DFT results

With DFT (PBEsol), we obtain for Ge3 Si1 (P-4m2, No. 115) an average volume per atom of 22 Å3/atom.

With optB86b-vdW, we obtain for Co2 La1 Si1 (R-3m, No. 166) (at the lattice parameters of LaPt₂Si) a DOS near E_F (about ±0.2 eV) of 1.175 states/eV per atom, an average Fermi velocity of 2.081 10⁵ m/s and a maximum local spin moment of 0.029 Bohr magnetons.

Calculations on Hf1 Se4 Sn1 (Cmmm, No. 65) with DFT (r2SCAN) yield a mass density of 6.362 g cm⁻³, an average nearest-neighbour interatomic distance of 2.641 angstrom, a lattice parameter a of 8.930 angstrom, a b lattice parameter of 9.098 angstrom, a unit cell dimension c of 3.939 angstrom and an average distance from the Hf site to its 6 nearest neighbors of 2.648 angstrom.

Calculations on Al1 As1 Ga1 Sb1 (Pmm2, No. 25) (-3% biaxial strain parallel to (001), zero out-of-plane strain) with DFT (PBE) yield a strain energy per atom of 20.52 meV atom⁻¹ and a half-trace of the in-plane stress tensor (compression negative) of -4.294 GPa.